Calculated properties

Calculations on a short-circuited TaN(111)/Hf₀.₅Zr₀.₅O₂(001)/TaN(111) capacitor with a polar Pca2_1 film and Ta-terminated electrodes (8 cation monolayers, chemically ordered, rocksalt TaN epitaxially strained to the ferroelectric, atomically sharp interfaces, monodomain, P referenced to the Fm-3m fluorite phase) with r²SCAN+rVV10 (remark: not checked against measurements; an electrode reconstructed) yield a normal component of the zero-field polarization for the geometry of the film's central layers, measured from centrosymmetric cubic fluorite of 61.5 μC/cm², a D at the film center of 63.2 μC/cm² and a perpendicular strain ε⊥ at the centre of the film, measured from bulk with the same in-plane lattice of -0.4 %.
Calculations on CH₃CH₂CHC on the (110) surface of tungsten with rev-vdW-DF2 yield a minimum bond length from adsorbed-species carbon to surface tungsten of 2.10 Å, a minimum bond length from adsorbed-species hydrogen to surface tungsten of 2.10 Å, a longest carbon-carbon bond length in the adsorbate of 1.52 Å and an internal C-H bond length of the adsorbate of 1.16 Å.
Calculations on Heᵢ in fluorite-type cobalt disilicide [Fm3̄m, no. 225] (in the lowest-energy configuration along its migration path) with RPBE (remark: not checked against measurements) yield a defect relaxation volume of 4.0 Å³.
Calculations on the reaction SiH2Cl2(g) → SiH2Cl* + Cl* (dissociative adsorption; SiH2Cl goes to the Ge atom and Cl to the Si atom) at the two atoms of one dimer (bare Si and bare Ge) on otherwise H-covered Si0.75Ge0.25(001)-2×1, strained to the lattice of Si (−1.0%) (2.36 nm² cell) with r²SCAN+rVV10 (remark: this method missed its lab check on barriers; a barrierless path may exist; one random arrangement of the alloy) yield an activation barrier from the adsorbed state of 0.13 eV, a ΔETS with reactants at infinite separation as reference of -0.28 eV, an Ea,rev of 1.85 eV and an Ea,overall (largest energy increase from any state to a later one) of 0.13 eV.